First-principles data

According to HSE06-D3(BJ)//r²SCAN+rVV10, the reaction O-H* + Ti(NMe2)4 → O-Ti(NMe2)3* + HNMe2 (Ti(NMe2)4 = tetrakis(dimethylamido)titanium) at a full inhibitor layer of acetic acid (bound by AcOH + OH* → C2H3O2* + H2O; 3.4 per nm²), less one molecule per cell, on non-crystalline SiO<sub>2</sub> with 4.1 surface OH groups per square nanometer (1.45 nm² cell) (remark: not checked against measurements; one patch of a glass that a learned potential made; the separated products may be too high; the slab has a lower form) has a ΔE<sub>rxn</sub> (separated reactants → separated products) of -1.00 eV.

At the optB88-vdW//r²SCAN+rVV10 level, the reaction MoCl5 → MoCl5* (between the inhibitors) at a full inhibitor layer of butanethiol (bound by BuSH → C4H9S* + ½ H2; 5.7 per nm²), less one molecule per cell, on bare Ru(0001) (1.57 nm² cell) (remark: not checked against measurements; the inhibitors move aside, over an unknown barrier) shows a ΔE, separated reactants → adsorbed products of -2.98 eV.

At the r²SCAN+rVV10 level, the reaction MoO2Br2 → MoO2Br* + Br* at a full inhibitor layer of bis(dimethylamino)dimethylsilane (bound by SiMe2(NMe2)2 → SiC6H17N2* + ½ H2; 2.0 per nm²), less one molecule per cell, on bare Mo(110) (1.54 nm² cell) (remark: not checked against measurements; other bonds change too) shows a ΔE, separated reactants → adsorbed products of -6.30 eV.

According to rev-vdW-DF2//r²SCAN+rVV10, the reaction Ga(C2H5)3(g) → Ga(C2H5)2* + C2H5* (dissociative adsorption) at the two atoms of one dimer (bare Si and bare Si) on otherwise Cl-passivated Si(001)-2×1 surface (2.36 nm² cell) (remark: not checked against measurements) has an energy of the product relative to the separated reactants of -2.77 eV.